r2SCAN run on CaZrF6 in C2/m, on the lattice of CaTiF6 finished: lowest q = 0 optical phonon frequency ν_opt (minus sign if imaginary) = -54.36 cm^-1, average electronic part of the relative permittivity = 1.992, polarization-averaged long-wavelength refractive index = 1.411
SevenNet-0+D3(BJ) (machine-learned potential) run on TiSiO4 in Pnc2 finished: lowest q = 0 optical phonon frequency ν_opt (minus sign if imaginary) = 170.9 cm^-1
B3LYP run on Al₂Cs₂As₂S in C2/m, monoclinic, 8 GPa finished: lowest q = 0 optical phonon frequency ν_opt (minus sign if imaginary) = 62.64 cm^-1
PET-OMAD-S (machine-learned potential) run on PbHgCu₂Te₄ in I4̄2m, tetragonal (remark: metallic, and in good metals electrons carry most of the heat; the lattice part leaves out scattering by electrons, so may be too high) finished: lowest q = 0 optical phonon frequency ν_opt (minus sign if imaginary) = 34.23 cm^-1, lattice thermal conductivity (κ_xx + κ_yy + κ_zz)/3 at 300 K = 1.569 W m⁻¹ K⁻¹, κ_lat ⊥ c at 300 K = 1.804 W m⁻¹ K⁻¹, c-axis lattice thermal conductivity at 300 K = 1.098 W m⁻¹ K⁻¹, orientation-averaged phonon thermal conductivity at 300 K for isotopically pure material = 1.575 W m⁻¹ K⁻¹
HSE06 run on CrB4 in Immm, -1.6% uniaxial strain along [100] finished: lowest q = 0 optical phonon frequency ν_opt (minus sign if imaginary) = 392.6 cm^-1
PBEsol run on SnPbNa₂Cl₆ in R3, rhombohedral finished: lowest q = 0 optical phonon frequency ν_opt (minus sign if imaginary) = 52.69 cm^-1
PBEsol run on ZnBeGe₂Sb₄ in I4̄, tetragonal finished: lowest q = 0 optical phonon frequency ν_opt (minus sign if imaginary) = 56.37 cm^-1
HISS run on BiOsBa₂O₆ in R3̄, rhombohedral (remark: not the ground state) finished: lowest q = 0 optical phonon frequency ν_opt (minus sign if imaginary) = 33.59 cm^-1
PBEsol run on Mo₃Co in Immm, orthorhombic, uniaxial strain ε = +1% along [001] finished: lowest q = 0 optical phonon frequency ν_opt (minus sign if imaginary) = 125.1 cm^-1
HSE06 run on PbNb₅ in Cmmm, orthorhombic finished: lowest q = 0 optical phonon frequency ν_opt (minus sign if imaginary) = 88.27 cm^-1
r2SCAN run on Cd₄ZnSe₅ in R3m, rhombohedral finished: lowest q = 0 optical phonon frequency ν_opt (minus sign if imaginary) = 24.63 cm^-1, lattice thermal conductivity (κ_xx + κ_yy + κ_zz)/3 at 300 K = 4.835 W m⁻¹ K⁻¹, κ_lat ⊥ c at 300 K = 4.866 W m⁻¹ K⁻¹, orientation-averaged phonon thermal conductivity at 300 K for isotopically pure material = 4.931 W m⁻¹ K⁻¹
r2SCAN run on InAgMg₂Se₄ in I4̄2m, tetragonal, 4 GPa finished: lowest q = 0 optical phonon frequency ν_opt (minus sign if imaginary) = 33.39 cm^-1, average electronic part of the relative permittivity = 5.619, polarization-averaged long-wavelength refractive index = 2.370
r²SCAN+D3(BJ) run on BiSbTe₂S in P2/m, monoclinic finished: lowest q = 0 optical phonon frequency ν_opt (minus sign if imaginary) = 38.71 cm^-1
PBEsol run on HfSi₂GeSe₈ in Cmm2, orthorhombic finished: lowest q = 0 optical phonon frequency ν_opt (minus sign if imaginary) = -78.20 cm^-1
PBEsol run on CoFe₄Cr in F4̄3m, cubic, in the CrFe₄Pd lattice (remark: doubtful) finished: lowest q = 0 optical phonon frequency ν_opt (minus sign if imaginary) = 109.2 cm^-1
MACE-MPA-0+D3(BJ) (machine-learned potential) run on PdO2 in R-3m finished: lowest q = 0 optical phonon frequency ν_opt (minus sign if imaginary) = 437.3 cm^-1
PBEsol run on Pt₅Fe in Cmmm, orthorhombic finished: lowest q = 0 optical phonon frequency ν_opt (minus sign if imaginary) = 99.07 cm^-1
BEEF-vdW run on graphite (C) in P6₃/mmc, hexagonal, shear strain of +1.2% between the [112̄0] and [0001] directions (remark: doubtful: it relaxed to a cell whose proportions differ from the given one's by over 8%) finished: lowest q = 0 optical phonon frequency ν_opt (minus sign if imaginary) = 26.98 cm^-1
PBEsol run on Li₃PSe₄ in Pmn2₁, orthorhombic finished: lowest q = 0 optical phonon frequency ν_opt (minus sign if imaginary) = 34.84 cm^-1, average electronic part of the relative permittivity = 5.223, polarization-averaged long-wavelength refractive index = 2.285
r2SCAN run on GaAlW₂S₈ in Cm, monoclinic, shear strain of +2.25% between the [010] and [100] directions finished: lowest q = 0 optical phonon frequency ν_opt (minus sign if imaginary) = 83.73 cm^-1
HSE06 run on GaAlY₆N₂ in Fm3̄m, cubic, shear strain of +6.75% between the [110] and [001] directions finished: lowest q = 0 optical phonon frequency ν_opt (minus sign if imaginary) = 44.64 cm^-1
r2SCAN run on Cd3Mg3Se5Te in P3m1 finished: lowest q = 0 optical phonon frequency ν_opt (minus sign if imaginary) = 22.34 cm^-1
GAM run on HgCdSeTe in R3m, rhombohedral, under biaxial strain of +3% in the (0001) plane finished: lowest q = 0 optical phonon frequency ν_opt (minus sign if imaginary) = 19.33 cm^-1
r2SCAN run on BiAg₂In in Pmmn, orthorhombic finished: lowest q = 0 optical phonon frequency ν_opt (minus sign if imaginary) = 20.91 cm^-1
PBEsol run on Mg₅CaAs₄ in P3̄m1, trigonal, under biaxial strain of -4.5% in the (101̄0) plane finished: lowest q = 0 optical phonon frequency ν_opt (minus sign if imaginary) = 72.87 cm^-1
SevenNet-0 (machine-learned potential) run on CaAs₂ in Cmcm, orthorhombic (remark: doubtful: it relaxed to a cell whose proportions differ from the given one's by over 8%) finished: lowest q = 0 optical phonon frequency ν_opt (minus sign if imaginary) = -142.7 cm^-1
HSE06 run on Ni₅Pt in P6̄m2, hexagonal, (0001) in-plane biaxial strain of +1.5%, no out-of-plane cell relaxation (remark: doubtful) finished: lowest q = 0 optical phonon frequency ν_opt (minus sign if imaginary) = 43.49 cm^-1
PET-OMat-S (machine-learned potential) run on AlPd in Pmmn, orthorhombic, in the NiAl lattice finished: lowest q = 0 optical phonon frequency ν_opt (minus sign if imaginary) = 115.3 cm^-1
HISS run on Rh₂Ti in Cmmm, orthorhombic, under biaxial strain of +1% in the (001) plane finished: lowest q = 0 optical phonon frequency ν_opt (minus sign if imaginary) = 99.05 cm^-1
PET-MAD-S 1.6 (machine-learned potential) run on roquesite (InCuS₂), under biaxial strain of -1% in the (100) plane finished: lowest q = 0 optical phonon frequency ν_opt (minus sign if imaginary) = 62.45 cm^-1
PBEsol run on Ru₂Nb₃HfN₆ in P3m1, trigonal finished: lowest q = 0 optical phonon frequency ν_opt (minus sign if imaginary) = -240.9 cm^-1
r2SCAN run on Fe₃WSi₂ in P4/mmm, tetragonal finished: lowest q = 0 optical phonon frequency ν_opt (minus sign if imaginary) = 130.8 cm^-1